Simulation summary

ordered CuGaTe₀.₅Se₁.₅ [C2, #5], conduction electrons by r2SCAN + SOC (remark: The undoped crystal's own electrons and holes change the coefficient by 10 μV/K or more up to 10¹⁸ per cm³ at 900 K, and the second set's often at heavier doping and lower temperature too. Those values hang on the gap, and on giving electrons and holes the same relaxation time. r2SCAN usually makes a gap too narrow. HSE06 gives these bands a gap of 1.22 eV) => thermopower S with 1e+18 carriers/cm³ at room temperature -180 μV K⁻¹, thermopower S with 1e+19 carriers/cm³ at room temperature -60 μV K⁻¹
GaAl₂P₃ [Cc, #9], conduction electrons by HSE06 + SOC => thermopower S with 1e+18 carriers/cm³ at room temperature -470 μV K⁻¹, thermopower S with 1e+19 carriers/cm³ at room temperature -276 μV K⁻¹, thermopower S with 1e+20 carriers/cm³ at room temperature -108 μV K⁻¹, thermopower S with 1e+21 carriers/cm³ at room temperature -31 μV K⁻¹
CaMoN₃ [C2/m, #12], conduction electrons by HSE06 + SOC => thermopower S with 1e+18 carriers/cm³ at room temperature -712 μV K⁻¹, thermopower S with 1e+19 carriers/cm³ at room temperature -514 μV K⁻¹, thermopower S with 1e+20 carriers/cm³ at room temperature -319 μV K⁻¹, thermopower S with 1e+21 carriers/cm³ at room temperature -145 μV K⁻¹
ScInS3 [P21/m], holes by HSE06 + SOC => thermopower S with 1e+18 carriers/cm³ at room temperature 498 μV K⁻¹, thermopower S with 1e+19 carriers/cm³ at room temperature 302 μV K⁻¹, thermopower S with 1e+20 carriers/cm³ at room temperature 128 μV K⁻¹, thermopower S with 1e+21 carriers/cm³ at room temperature 44 μV K⁻¹
Sb4Se3S3 [Pmc21], electrons by r2SCAN + SOC (remark: The undoped crystal's own electrons and holes change the coefficient by 10 μV/K or more up to 10¹⁸ per cm³ at 900 K, and the second set's often at heavier doping and lower temperature too. Those values hang on the gap, and on giving electrons and holes the same relaxation time. r2SCAN usually makes a gap too narrow. HSE06 gives these bands a gap of 1.40 eV) => thermopower S with 1e+18 carriers/cm³ at room temperature -509 μV K⁻¹, thermopower S with 1e+19 carriers/cm³ at room temperature -315 μV K⁻¹, thermopower S with 1e+20 carriers/cm³ at room temperature -137 μV K⁻¹, thermopower S with 1e+21 carriers/cm³ at room temperature -12 μV K⁻¹
monoclinic Cu₂SiS₃, conduction electrons by HSE06 + SOC => thermopower S with 1e+18 carriers/cm³ at room temperature -350 μV K⁻¹, thermopower S with 1e+19 carriers/cm³ at room temperature -174 μV K⁻¹, thermopower S with 1e+20 carriers/cm³ at room temperature -112 μV K⁻¹, thermopower S with 1e+21 carriers/cm³ at room temperature -73 μV K⁻¹
LaAl(BO₃)₂ [R3̄, #148], holes by r2SCAN + SOC => thermopower S with 1e+18 carriers/cm³ at room temperature 800 μV K⁻¹, thermopower S with 1e+19 carriers/cm³ at room temperature 602 μV K⁻¹, thermopower S with 1e+20 carriers/cm³ at room temperature 404 μV K⁻¹, thermopower S with 1e+21 carriers/cm³ at room temperature 209 μV K⁻¹
In2Ga3As3S3 [Pmm2], electrons by r2SCAN + SOC => thermopower S with 1e+18 carriers/cm³ at room temperature -236 μV K⁻¹, thermopower S with 1e+19 carriers/cm³ at room temperature -84 μV K⁻¹, thermopower S with 1e+20 carriers/cm³ at room temperature -34 μV K⁻¹
Sr₂AgCuSe₂F₂ [P4̄m2, #115], holes by r2SCAN + SOC => thermopower S with 1e+18 carriers/cm³ at room temperature 578 μV K⁻¹, thermopower S with 1e+19 carriers/cm³ at room temperature 382 μV K⁻¹, thermopower S with 1e+20 carriers/cm³ at room temperature 200 μV K⁻¹, thermopower S with 1e+21 carriers/cm³ at room temperature 74 μV K⁻¹
Cd2BeO3 [Cmc21], holes by r2SCAN + SOC (remark: The undoped crystal's own electrons and holes change the coefficient by 10 μV/K or more up to 10¹⁸ per cm³ at 900 K, and the second set's often at heavier doping and lower temperature too. Those values hang on the gap, and on giving electrons and holes the same relaxation time. r2SCAN usually makes a gap too narrow. HSE06 gives these bands a gap of 2.15 eV) => thermopower S with 1e+18 carriers/cm³ at room temperature 678 μV K⁻¹, thermopower S with 1e+19 carriers/cm³ at room temperature 480 μV K⁻¹, thermopower S with 1e+20 carriers/cm³ at room temperature 287 μV K⁻¹, thermopower S with 1e+21 carriers/cm³ at room temperature 118 μV K⁻¹
InAsO₃ [R3m, #160], conduction electrons by r2SCAN + SOC => thermopower S with 1e+18 carriers/cm³ at room temperature -403 μV K⁻¹, thermopower S with 1e+19 carriers/cm³ at room temperature -212 μV K⁻¹, thermopower S with 1e+20 carriers/cm³ at room temperature -68 μV K⁻¹
Mg₂TiO₄ [P4₁22, #91], conduction electrons by r2SCAN + SOC (remark: The electrons are so heavy that they may hop rather than move in bands, which the calculation assumes) => thermopower S with 1e+18 carriers/cm³ at room temperature -716 μV K⁻¹, thermopower S with 1e+19 carriers/cm³ at room temperature -518 μV K⁻¹, thermopower S with 1e+20 carriers/cm³ at room temperature -322 μV K⁻¹, thermopower S with 1e+21 carriers/cm³ at room temperature -144 μV K⁻¹
PdSnSe₄ [C2/m, #12], holes by r2SCAN + SOC (remark: The undoped crystal's own electrons and holes change the coefficient by 10 μV/K or more up to 10¹⁹ per cm³ at 300 K, up to 10¹⁹ at 600 K and up to 10²⁰ at 900 K, and the second set's often at heavier doping and lower temperature too. Those values, of which some even have their sign reversed, hang on the gap, and on giving electrons and holes the same relaxation time. r2SCAN usually makes a gap too narrow. HSE06 gives these bands a gap of 0.32 eV) => thermopower S with 1e+18 carriers/cm³ at room temperature 46 μV K⁻¹, thermopower S with 1e+19 carriers/cm³ at room temperature 156 μV K⁻¹, thermopower S with 1e+20 carriers/cm³ at room temperature 58 μV K⁻¹
HgGeSe [P3m1, #156], conduction electrons by HSE06 + SOC => thermopower S with 1e+18 carriers/cm³ at room temperature -363 μV K⁻¹, thermopower S with 1e+19 carriers/cm³ at room temperature -244 μV K⁻¹, thermopower S with 1e+20 carriers/cm³ at room temperature -86 μV K⁻¹, thermopower S with 1e+21 carriers/cm³ at room temperature -27 μV K⁻¹
Ba₃Ga₃NbSi₂O₁₄ [P321, #150], holes by HSE06 + SOC => thermopower S with 1e+18 carriers/cm³ at room temperature 702 μV K⁻¹, thermopower S with 1e+19 carriers/cm³ at room temperature 504 μV K⁻¹, thermopower S with 1e+20 carriers/cm³ at room temperature 306 μV K⁻¹, thermopower S with 1e+21 carriers/cm³ at room temperature 115 μV K⁻¹
weberite-type La₃NbO₇ [Pnma, #62], conduction electrons by r2SCAN + SOC => thermopower S with 1e+18 carriers/cm³ at room temperature -658 μV K⁻¹, thermopower S with 1e+19 carriers/cm³ at room temperature -460 μV K⁻¹, thermopower S with 1e+20 carriers/cm³ at room temperature -264 μV K⁻¹, thermopower S with 1e+21 carriers/cm³ at room temperature -79 μV K⁻¹